Simulation summary

compound & method & remark & static (relaxed-ion) inverse interfacial capacitance [m²/F] & interface contribution to EOT (relaxed ions) [angstrom] \\
\hline
rhombohedral Ga$_{2}$O$_{3}$(0001)/1L MoSe$_{2}$ interface & r2SCAN+rVV10 & an idealized interface; this method failed its lab check & 3.0 & 1.0 \\
SrF$_{2}$(110)/Au(110) interface & r2SCAN+rVV10 & an idealized interface; this method failed its lab check & 0.4 & 0.1 \\
I41/amd HfSiO4(101) on Fm-3m Cu(100) & r2SCAN+rVV10 & an idealized interface; this method failed its lab check & -0.3 & -0.1 \\
hexagonal BN(0001)/TiC(100) interface & r2SCAN+rVV10 & an idealized interface; this method failed its lab check & 3.0 & 1.0 \\